DFT results

crystal & symmetry & case & theory & ΔE$_f$ [eV] \\
\hline
Nb$_2$FeB$_2$ (niobium iron boride) & #127 & neutral B$_{i}$ defect, vs. pure elements, 30 atoms/cell & PBEsol & 0.69 \\